Computed values

the reaction C2* → 2 C* on Ru(10-15) was studied in RPBE//rev-vdW-DF2, where its activation barrier relative to the adsorbed reactant equals 1.71 eV.
Within optB88-vdW//rev-vdW-DF2, the surface step SiHOH(ads) → SiOH(ads) + H(ads) on CsCl-structured RuSi(110) with mixed Ru/Si termination (remark: the same calculation in rev-vdW-DF2 missed its lab check) is found to have an activation barrier relative to the adsorbed reactant of 0.59 eV.